Formula, Case, Method, Mean d(Ti–O_alcohol) [Å], Average Ti–O bond distance for coordinated carboxy groups [Å], Average Ti–O distance to the hydroxo ligands [Å], Mean Ti–O(water) bond distance [Å], Number of solute–outer water hydrogen bonds with the solute as donor, Number of HOH···solute hydrogen bonds from the outer waters
[Ti(C₃H₅O₃)(OH)(H₂O)₃]2+ in water, "octahedral, singlet, ligand bound by 1 alcohol O and 1 carboxyl O, protonated at carboxyl O; ligand, in any protonation state: L-lactate", B3LYP-D4/C-PCM with 12 explicit outer waters, 1.830, 2.193, 1.755, 2.065, 8, 1